the barium gold germanide BaAu11Ge (C2/m, monoclinic) was studied in r2SCAN meta-GGA, where its resistivity times mean free path along worst axis equals 23.6 ×10⁻¹⁶ Ω m². Within r2SCAN meta-GGA, W2CrRh9 (P4/mmm) is found to have a resistivity times mean free path along worst axis of 15.7 ×10⁻¹⁶ Ω m² and a spin polarisation of current of -11 %. Within r2SCAN meta-GGA, intermetallic Hf3NiZn2Al3 (P-62m, hexagonal) is found to have a resistivity times mean free path along worst axis of 23.5 ×10⁻¹⁶ Ω m². Mg3PdGa (Pm) was studied in r2SCAN meta-GGA, where its resistivity times mean free path along worst axis equals 21.1 ×10⁻¹⁶ Ω m².